DFT results

r2SCAN+SOC predicts that tetragonal Mg2PtRhCu4 (space group No. 139) has an energy of formation of -0.28 eV/atom.